[AM05] orthorhombic VNbSiGe (No. 25), using the TiNbSiGe cell parameters: electronic density of states near the Fermi level (within about 0.2 eV) = 0.724 states/eV per atom, mean carrier speed at the Fermi energy = 4.500 10⁵ m/s
[r2SCAN+D3(BJ)] triclinic Zr2SnS5Te (No. 1): minimum optical phonon frequency ω_min at the Γ point (imaginary modes negative) = 55.19 1/cm
[HSE] cubic CaLaAgGa (No. 216): volume per atom = 27 Å^3/atom
[PET-OMat-S (machine-learned potential)] orthorhombic Cs2CaBrClI2 (No. 71): transverse elastic wave velocity in the polycrystal = 1.275 km/s, Debye temperature from elastic constants = 119.5 K